1. α-cristobalite SiO2(101) with 4.9 single silanols per nm², O atom (in C6H16O4V; bonded to H and V; accepting 2 H bonds from O, donating an H bond to O; one of 2 alike) of the adsorbed product of the step O-VO(OiPr)2* + H2O → O-V(OH)2(OiPr)2* (earlier: VO(OiPr)3 binds at O-H and loses OiPr as iPrOH), coverage 0.61 per nm²: r2SCAN on r2SCAN+rVV10 geometries (remark: the product may have lower forms) Bader charge of O (ground state) -1.25 e, Bader charge of O (with the core hole, counting its charge) -0.81 e, adsorbate's gain of Bader electrons with the core hole (which overstates the charge transfer) 0.17, range of the initial-state O 1s shifts over the like atoms (highest less lowest) 0.27 eV
2. amorphous HfO2 with 6.7 F per nm², Ga atom (bonded to 3 C, and to O of the surface) of intact adsorbed GaMe3, coverage 0.84 per nm²: r2SCAN on r2SCAN+rVV10 geometries (remark: one small patch, and a learned potential made the glass; the surface is metastable, as it has a lower form) Bader charge of Ga (ground state) 1.29 e, Bader charge of Ga (with the core hole, counting its charge) 1.57 e, adsorbate's gain of Bader electrons with the core hole (which overstates the charge transfer) 0.18